First-principles data

According to RPBE on r2SCAN geometries, vacancy-assisted germanium migration in tetragonal moly disilicide (space group I4/mmm, tetragonal) (Si sublattice, paired with V_Si, rich limits at the elemental references or the onset of spontaneous vacancy formation, other compounds not considered) (remark: the same calculation in r2SCAN missed its lab check; may not be converged with the cell's size; diffusion in real samples may be far faster) has an activation energy for diffusion including vacancy formation in the molybdenum-rich limit of 1.92 eV and an activation energy for diffusion including vacancy formation in the silicon-rich limit of 2.61 eV.

At the PBEsol on r2SCAN geometries level, vacancy-assisted ruthenium migration in hexagonal tantalum(III) nitride (space group P-6m2, hexagonal) (Ta sublattice, paired with V_Ta, rich limits at the elemental references or the onset of spontaneous vacancy formation, other compounds not considered) (remark: the same calculation in r2SCAN missed its lab check; diffusion in real samples may be far faster) shows an activation energy for diffusion including vacancy formation in the tantalum-rich limit of 6.27 eV and an activation energy for diffusion including vacancy formation in the nitrogen-rich limit of 3.60 eV.

At the r2SCAN level, vacancy-assisted lanthanum migration in cubic elemental rhodium (space group Fm-3m, cubic) (occupying the Rh lattice site, associated with a missing Rh atom) (remark: this method missed its lab check on differences between solutes) shows an activation energy of diffusion with equilibrium vacancies of 2.70 eV and an activation energy of diffusion at a fixed vacancy concentration of 0.86 eV.

According to RPBE on r2SCAN geometries, vacancy-assisted lanthanum migration in cubic iridium (space group Fm-3m, cubic) (occupying the Ir lattice site, associated with a missing Ir atom) (remark: the same calculation in r2SCAN missed its lab check on differences between solutes; may not be converged with the cell's size) has an activation energy of diffusion with equilibrium vacancies of 2.79 eV and an activation energy of diffusion at a fixed vacancy concentration of 1.31 eV.

At the optB86b-vdW on r2SCAN geometries level, vacancy-assisted aluminum migration in hexagonal rhenium (space group P63/mmc, hexagonal) (occupying the Re lattice site, associated with a missing Re atom) (remark: the same calculation in r2SCAN missed its lab check on differences between solutes) shows an activation energy of diffusion with equilibrium vacancies of 4.83 eV and an activation energy of diffusion at a fixed vacancy concentration of 1.50 eV.

According to optB86b-vdW on r2SCAN geometries, vacancy-assisted titanium migration in cubic columbium (space group Im-3m, cubic) (occupying the Nb lattice site, associated with a missing Nb atom) (remark: the same calculation in r2SCAN missed its lab check on differences between solutes) has an activation energy of diffusion with equilibrium vacancies of 3.24 eV and an activation energy of diffusion at a fixed vacancy concentration of 0.44 eV.

According to PBEsol on r2SCAN geometries, vacancy-assisted ruthenium migration in cubic zirconium(III) nitride (space group Fm-3m, cubic) (N sublattice, paired with V_N, rich limits at the elemental references or the onset of spontaneous vacancy formation, other compounds not considered) (remark: the same calculation in r2SCAN missed its lab check; diffusion in real samples may be far faster) has an activation energy for diffusion including vacancy formation in the zirconium-rich limit of 3.05 eV and an activation energy for diffusion including vacancy formation in the nitrogen-rich limit of 6.02 eV.

According to r2SCAN, vacancy-assisted aluminum migration in cubic wolfram (space group Pm-3n, cubic) (occupying the W lattice site, associated with a missing W atom) (remark: this method missed its lab check on differences between solutes) has an activation energy of diffusion with equilibrium vacancies of 6.57 eV and an activation energy of diffusion at a fixed vacancy concentration of 2.81 eV.

According to RPBE on r2SCAN geometries, vacancy-assisted tungsten migration in hexagonal titanium (space group P63/mmc, hexagonal) (occupying the Ti lattice site, associated with a missing Ti atom) (remark: the same calculation in r2SCAN missed its lab check on differences between solutes; a lower path may be missing) has an activation energy of diffusion with equilibrium vacancies of 2.58 eV and an activation energy of diffusion at a fixed vacancy concentration of 0.50 eV.

According to RPBE on r2SCAN geometries, vacancy-assisted magnesium migration in cubic ruthenium monoaluminide (space group Pm-3m, cubic) (Ru sublattice, paired with V_Ru, rich limits at the elemental references or the onset of spontaneous vacancy formation, other compounds not considered) (remark: the same calculation in r2SCAN missed its lab check; an upper bound; diffusion in real samples may be far faster) has an activation energy for diffusion including vacancy formation in the ruthenium-rich limit of 3.56 eV and an activation energy for diffusion including vacancy formation in the aluminum-rich limit of 2.29 eV.

According to RPBE on r2SCAN geometries, Mn migration by the vacancy mechanism in CuAl2 (space group I4/mcm) (on Al's site, paired with a vacancy of Al, rich limits set by the pure elements or spontaneous vacancies, ignoring other compounds) (remark: the same calculation in r2SCAN missed its lab check; an upper bound; diffusion in real samples may be far faster) has an activation energy for diffusion including vacancy formation in the copper-rich limit of 1.62 eV and an activation energy for diffusion including vacancy formation in the aluminum-rich limit of 1.85 eV.

According to PBEsol on r2SCAN geometries, vacancy-assisted silver migration in cubic titanium(III) nitride (space group Fm-3m, cubic) (Ti sublattice, paired with V_Ti, rich limits at the elemental references or the onset of spontaneous vacancy formation, other compounds not considered) (remark: the same calculation in r2SCAN missed its lab check; diffusion in real samples may be far faster) has an activation energy for diffusion including vacancy formation in the titanium-rich limit of 5.95 eV and an activation energy for diffusion including vacancy formation in the nitrogen-rich limit of 3.41 eV.

According to RPBE on r2SCAN geometries, vacancy-assisted cobalt migration in hexagonal elemental ruthenium (space group P63/mmc, hexagonal) (occupying the Ru lattice site, associated with a missing Ru atom) (remark: the same calculation in r2SCAN missed its lab check on differences between solutes) has an activation energy of diffusion with equilibrium vacancies of 4.46 eV and an activation energy of diffusion at a fixed vacancy concentration of 1.82 eV.

According to PBEsol on r2SCAN geometries, vacancy-assisted lithium migration in tetragonal titanium trialuminide (space group I4/mmm, tetragonal) (Al sublattice, paired with V_Al, rich limits at the elemental references or the onset of spontaneous vacancy formation, other compounds not considered) (remark: the same calculation in r2SCAN missed its lab check; an upper bound; diffusion in real samples may be far faster) has an activation energy for diffusion including vacancy formation in the titanium-rich limit of 2.82 eV and an activation energy for diffusion including vacancy formation in the aluminum-rich limit of 3.35 eV.

At the RPBE on r2SCAN geometries level, vacancy-assisted gold migration in cubic tantalum(IV) carbide (space group Fm-3m, cubic) (C sublattice, paired with V_C, rich limits at the elemental references or the onset of spontaneous vacancy formation, other compounds not considered) (remark: the same calculation in r2SCAN missed its lab check; diffusion in real samples may be far faster) shows an activation energy for diffusion including vacancy formation in the tantalum-rich limit of 3.16 eV and an activation energy for diffusion including vacancy formation in the carbon-rich limit of 3.58 eV.

According to optB86b-vdW on r2SCAN geometries, vacancy-mediated aluminum self-diffusion in hexagonal vanadium aluminium carbide (space group P63/mmc, hexagonal) (self-diffusion) (remark: the same calculation in r2SCAN missed its lab check; diffusion in real samples may be far faster) has an activation energy for diffusion including the vacancy formation energy relative to bulk aluminum of 3.60 eV.